{"formula": "reaction TiO(OH)(g) + e⁻ → Ti(OH)(g) + O⁻(g)", "xc": "PBE0-D3(BJ)//ωB97X-D3(BJ)", "remark": "not checked against measurements; a ground state's spin is unsure", "thermochemical threshold energy at 0 K [eV]": 5.30}
{"formula": "e + TaF₂(NH₂) → NH₂ + TaF₂+ + 2e (dissociative ionization, gas phase)", "xc": "PBE0-D3(BJ)//ωB97X-D3(BJ)", "remark": "not checked against measurements", "thermochemical threshold energy at 0 K [eV]": 12.42}
{"formula": "gas-phase dissociative ionization e⁻ + (SiMeCl2)2 → SiMeCl2⁺ + SiMeCl2 + 2 e⁻", "case": "parent molecule: 1,1,2,2-tetrachloro-1,2-dimethyldisilane", "xc": "CCSD(T)//ωB97X-D3(BJ)", "remark": "not checked against measurements", "thermochemical threshold energy at 0 K [eV]": 10.69}
{"formula": "reaction NbOBr₃(g) + e⁻ → NbBr₃(g) + O⁻(g)", "xc": "ωB97M-V//ωB97X-D3(BJ)", "remark": "not checked against measurements; unsure, as CCSD(T) disagrees", "thermochemical threshold energy at 0 K [eV]": 5.80}
{"formula": "dissociative electron attachment to gas-phase SeOBr yielding SeBr⁻ + O", "xc": "CCSD(T)//ωB97X-D3(BJ)", "remark": "not checked against measurements", "thermochemical threshold energy at 0 K [eV]": 1.36}
{"formula": "gas-phase dissociative ionization e⁻ + Zr(CH2Ph)Cl3 → Zr(CH2Ph)Cl2⁺ (rearranged) + Cl + 2 e⁻", "xc": "ωB97M-V//ωB97X-D3(BJ)", "remark": "not checked against measurements", "thermochemical threshold energy at 0 K [eV]": 10.63}
{"formula": "OH⁻ + Sn(OH) fragmentation channel in DEA to gaseous Sn(OH)₂", "xc": "ωB97M-V//ωB97X-D3(BJ)", "remark": "not checked against measurements", "thermochemical threshold energy at 0 K [eV]": 2.38}
{"formula": "the gas-phase dissociative electron attachment e⁻ + CH2FCH2 → CH2F + CH2⁻", "case": "parent molecule: 2-fluoroethyl radical", "xc": "ωB97M-V//ωB97X-D3(BJ)", "remark": "not checked against measurements", "thermochemical threshold energy at 0 K [eV]": 3.65}
{"formula": "gas-phase ion-pair formation e⁻ + ZnEt(OiPr) → Zn(OiPr)⁻ + C2H5⁺ + e⁻", "xc": "ωB97M-V//ωB97X-D3(BJ)", "remark": "not checked against measurements", "thermochemical threshold energy at 0 K [eV]": 9.23}
{"formula": "gas-phase dissociative ionization e⁻ + AlMeBr → AlMe + Br⁺ + 2 e⁻", "xc": "r²SCAN-D4//ωB97X-D3(BJ)", "remark": "not checked against measurements", "thermochemical threshold energy at 0 K [eV]": 15.11}
{"formula": "gas-phase ion-pair formation e⁻ + Co(CO)2(NO)(OH2) → Co(CO)(NO)(OH2)⁻ (as loosely held pieces) + CO⁺ + e⁻", "xc": "B2GP-PLYP-D3(BJ)//ωB97X-D3(BJ)", "remark": "not checked against measurements", "thermochemical threshold energy at 0 K [eV]": 14.26}
{"formula": "gas-phase dissociative electron attachment e⁻ + SnMeF2 → SnMeF + F⁻", "xc": "r²SCAN-D4//ωB97X-D3(BJ)", "remark": "not checked against measurements", "thermochemical threshold energy at 0 K [eV]": 0.49}
{"formula": "the gas-phase dissociative ionization e⁻ + HfCl3(NH2) → HfCl3⁺ + NH2 + 2 e⁻", "xc": "r²SCAN-D4//ωB97X-D3(BJ)", "remark": "not checked against measurements", "thermochemical threshold energy at 0 K [eV]": 12.27}
{"formula": "reaction SiFBrI₂(g) + e⁻ → SiFI₂(g) + Br⁻(g)", "xc": "B2GP-PLYP-D3(BJ)//ωB97X-D3(BJ)", "remark": "not checked against measurements", "thermochemical threshold energy at 0 K [eV]": 0.51}
{"formula": "the gas-phase dissociative electron attachment e⁻ + SiH3(NsBu2) → SiH3 + NsBu2⁻", "xc": "r²SCAN-D4//ωB97X-D3(BJ)", "remark": "not checked against measurements", "thermochemical threshold energy at 0 K [eV]": 2.57}
{"formula": "the gas-phase dissociative ionization e⁻ + AsO(OH)2 → As(OH)2 + O⁺ + 2 e⁻", "xc": "r²SCAN-D4//ωB97X-D3(BJ)", "remark": "not checked against measurements", "thermochemical threshold energy at 0 K [eV]": 17.49}
{"formula": "gas-phase dissociative electron attachment e⁻ + nBuOH → CH2CH2OH + C2H5⁻", "case": "parent molecule: 1-butanol", "xc": "CCSD(T)//ωB97X-D3(BJ)", "remark": "not checked against measurements", "thermochemical threshold energy at 0 K [eV]": 3.97}
{"formula": "the gas-phase dissociative electron attachment e⁻ + VOBr → VBr + O⁻", "xc": "r²SCAN-D4//ωB97X-D3(BJ)", "remark": "not checked against measurements", "thermochemical threshold energy at 0 K [eV]": 4.97}
{"formula": "gas-phase ion-pair formation e⁻ + CoCp2 → CoCp⁺ + Cp⁻ + e⁻", "xc": "ωB97M-V//ωB97X-D3(BJ)", "remark": "not checked against measurements; a ground state's spin is unsure", "thermochemical threshold energy at 0 K [eV]": 8.47}
{"formula": "dissociative attachment (e + SiN → Si⁻ + N, gas phase)", "case": "parent molecule: silicon mononitride", "xc": "ωB97M-V//ωB97X-D3(BJ)", "remark": "not checked against measurements; unsure, as CCSD(T) disagrees", "thermochemical threshold energy at 0 K [eV]": 3.30}
{"formula": "gas-phase reaction e + SiFClI → SiClI + F⁺ + 2e", "xc": "ωB97M-V//ωB97X-D3(BJ)", "remark": "not checked against measurements", "thermochemical threshold energy at 0 K [eV]": 21.98}
{"formula": "electron-induced fragmentation of gas-phase OsS into S⁺, a neutral osmium atom and 2 outgoing electrons", "xc": "PBE0-D3(BJ)//ωB97X-D3(BJ)", "remark": "not checked against measurements; includes a large, rough spin-orbit shift", "thermochemical threshold energy at 0 K [eV]": 14.58}
{"formula": "electron-impact ion-pair formation from gas-phase W(C₂H₄)(CO)₄ producing W(CO)₄⁻ and C₂H₄⁺", "xc": "B2GP-PLYP-D3(BJ)//ωB97X-D3(BJ)", "remark": "not checked against measurements", "thermochemical threshold energy at 0 K [eV]": 10.09}
{"formula": "gas-phase dissociative ionization e⁻ + SeMe(NCO) → SeMe + NCO⁺ + 2 e⁻", "xc": "B2GP-PLYP-D3(BJ)//ωB97X-D3(BJ)", "remark": "not checked against measurements", "thermochemical threshold energy at 0 K [eV]": 14.39}